DFT results

VTi3C2P2 (P-6m2, hexagonal), P-6m2 ordered phase, 20% dissimilar pairs / r2SCAN / formation energy -1.08 eV/atom